DFT (r2SCAN) run on InNi4Ca [#216] finished: avg. Bader vol. (Ca) = 11.4 Å^3, avg. Bader vol. (Ni) = 13.8 Å^3, avg. Bader vol. (In) = 18.2 Å^3
DFT (r2SCAN) run on MgCu2O4 [#156] finished: avg. Bader vol. (Cu) = 8.0 Å^3, avg. Bader vol. (Mg) = 4.9 Å^3, avg. Bader vol. (O) = 12.5 Å^3
r²SCAN+rVV10 run on C8H5FeNO2S [#2] finished: avg. Bader vol. (N) = 21.3 Å^3, avg. Bader vol. (H) = 6.2 Å^3, avg. Bader vol. (Fe) = 9.1 Å^3, avg. Bader vol. (C) = 10.1 Å^3, avg. Bader vol. (O) = 19.9 Å^3, avg. Bader vol. (S) = 27.0 Å^3
DFT (r2SCAN) run on Ca2AgP [P21/m] finished: avg. Bader vol. (Ca) = 14.6 Å^3, avg. Bader vol. (Ag) = 32.4 Å^3, avg. Bader vol. (P) = 34.5 Å^3
DFT (r2SCAN) run on Y3Mg3PdCuGa [P-6] finished: avg. Bader vol. (Y) = 17.8 Å^3, avg. Bader vol. (Mg) = 8.8 Å^3, avg. Bader vol. (Pd) = 38.3 Å^3, avg. Bader vol. (Cu) = 40.5 Å^3, avg. Bader vol. (Ga) = 38.5 Å^3
DFT (r2SCAN) run on SrScGa4 [P6/mmm] finished: avg. Bader vol. (Sr) = 20.9 Å^3, avg. Bader vol. (Sc) = 12.7 Å^3, avg. Bader vol. (Ga) = 24.4 Å^3
DFT (r2SCAN) run on PtHoAs [#194] finished: avg. Bader vol. (Ho) = 15.4 Å^3, avg. Bader vol. (Pt) = 23.3 Å^3, avg. Bader vol. (As) = 20.7 Å^3
DFT (r2SCAN) run on Er2CoSi2 [C2/m] finished: avg. Bader vol. (Er) = 16.2 Å^3, avg. Bader vol. (Co) = 15.6 Å^3, avg. Bader vol. (Si) = 21.5 Å^3
DFT (r2SCAN) run on Ti6VRu5 [Immm] finished: avg. Bader vol. (Ti) = 9.5 Å^3, avg. Bader vol. (V) = 13.5 Å^3, avg. Bader vol. (Ru) = 20.9 Å^3
DFT (r2SCAN) run on ZnAu2Cu [#139] finished: avg. Bader vol. (Cu) = 11.2 Å^3, avg. Bader vol. (Au) = 19.0 Å^3, avg. Bader vol. (Zn) = 10.9 Å^3
DFT (r2SCAN) run on ZnSm2BaO5 [#62] finished: avg. Bader vol. (Ba) = 23.5 Å^3, avg. Bader vol. (Sm) = 14.8 Å^3, avg. Bader vol. (Zn) = 9.6 Å^3, avg. Bader vol. (O) = 13.7 Å^3
r²SCAN+rVV10 run on IrPtTe4 [#10] finished: avg. Bader vol. (Pt) = 21.1 Å^3, avg. Bader vol. (Ir) = 20.3 Å^3, avg. Bader vol. (Te) = 26.6 Å^3
r²SCAN+rVV10 run on UTeSe [Pnma] finished: avg. Bader vol. (U) = 20.8 Å^3, avg. Bader vol. (Te) = 32.9 Å^3, avg. Bader vol. (Se) = 25.1 Å^3
DFT (r2SCAN) run on Co2CeGe2 [#139] finished: avg. Bader vol. (Ce) = 19.7 Å^3, avg. Bader vol. (Co) = 13.7 Å^3, avg. Bader vol. (Ge) = 17.8 Å^3
r²SCAN+rVV10 run on ScSrKCl6 [#163] finished: avg. Bader vol. (K) = 21.6 Å^3, avg. Bader vol. (Sr) = 19.1 Å^3, avg. Bader vol. (Sc) = 9.6 Å^3, avg. Bader vol. (Cl) = 35.7 Å^3
DFT (r2SCAN) run on NbLi2O2N [#15] finished: avg. Bader vol. (Li) = 3.0 Å^3, avg. Bader vol. (Nb) = 9.3 Å^3, avg. Bader vol. (O) = 13.8 Å^3, avg. Bader vol. (N) = 15.0 Å^3
DFT (r2SCAN) run on Al6Ga12Ge [#148] finished: avg. Bader vol. (Ga) = 21.0 Å^3, avg. Bader vol. (Al) = 13.8 Å^3, avg. Bader vol. (Ge) = 22.5 Å^3
DFT (r2SCAN) run on hexagonal samarium trihydride [#165] finished: avg. Bader vol. (Sm) = 16.9 Å^3, avg. Bader vol. (H) = 8.3 Å^3
r²SCAN+rVV10 run on CdHgMg2Se4 [#121] finished: avg. Bader vol. (Mg) = 6.8 Å^3, avg. Bader vol. (Hg) = 27.0 Å^3, avg. Bader vol. (Cd) = 22.0 Å^3, avg. Bader vol. (Se) = 39.0 Å^3
r²SCAN+rVV10 run on VYS4 [#2] finished: avg. Bader vol. (Y) = 14.6 Å^3, avg. Bader vol. (V) = 9.5 Å^3, avg. Bader vol. (S) = 30.5 Å^3
DFT (r2SCAN) run on Ag5SbS4 [Cmc21] finished: avg. Bader vol. (Ag) = 19.5 Å^3, avg. Bader vol. (Sb) = 24.4 Å^3, avg. Bader vol. (S) = 22.6 Å^3
DFT (r2SCAN) run on In2Pt9Ni [#123] finished: avg. Bader vol. (Ni) = 9.9 Å^3, avg. Bader vol. (Pt) = 16.9 Å^3, avg. Bader vol. (In) = 12.7 Å^3
DFT (r2SCAN) run on TiPd8Sb2 [C2/m] finished: avg. Bader vol. (Ti) = 9.8 Å^3, avg. Bader vol. (Pd) = 16.7 Å^3, avg. Bader vol. (Sb) = 17.9 Å^3
DFT (r2SCAN) run on InTiZrHf [#129] finished: avg. Bader vol. (Hf) = 20.9 Å^3, avg. Bader vol. (Zr) = 19.6 Å^3, avg. Bader vol. (Ti) = 16.1 Å^3, avg. Bader vol. (In) = 27.2 Å^3
DFT (r2SCAN) run on Ga2Pd2Y [#139] finished: avg. Bader vol. (Y) = 16.4 Å^3, avg. Bader vol. (Pd) = 22.7 Å^3, avg. Bader vol. (Ga) = 15.6 Å^3
DFT (r2SCAN) run on AgAu3 [P63/mmc] finished: avg. Bader vol. (Ag) = 15.2 Å^3, avg. Bader vol. (Au) = 18.3 Å^3
DFT (r2SCAN) run on Al4BaO7 [#31] finished: avg. Bader vol. (Ba) = 26.6 Å^3, avg. Bader vol. (Al) = 3.5 Å^3, avg. Bader vol. (O) = 17.3 Å^3
DFT (r2SCAN) run on ScSr2GeS5 [#36] finished: avg. Bader vol. (Sr) = 18.9 Å^3, avg. Bader vol. (Sc) = 10.7 Å^3, avg. Bader vol. (Ge) = 14.4 Å^3, avg. Bader vol. (S) = 29.6 Å^3
DFT (r2SCAN) run on ZrTi2Pd4As4 [Pm] finished: avg. Bader vol. (Zr) = 13.6 Å^3, avg. Bader vol. (Ti) = 10.8 Å^3, avg. Bader vol. (Pd) = 18.0 Å^3, avg. Bader vol. (As) = 20.5 Å^3
DFT (r2SCAN) run on Ag6Zn6In [P6/mmm] finished: avg. Bader vol. (Ag) = 18.6 Å^3, avg. Bader vol. (Zn) = 13.6 Å^3, avg. Bader vol. (In) = 20.6 Å^3
DFT (r2SCAN) run on FePt3Sb8 [P2/m] finished: avg. Bader vol. (Fe) = 13.8 Å^3, avg. Bader vol. (Pt) = 22.9 Å^3, avg. Bader vol. (Sb) = 24.4 Å^3
r²SCAN+rVV10 run on HfTlS2Cl [#11] finished: avg. Bader vol. (Tl) = 29.1 Å^3, avg. Bader vol. (Hf) = 12.1 Å^3, avg. Bader vol. (S) = 27.3 Å^3, avg. Bader vol. (Cl) = 30.5 Å^3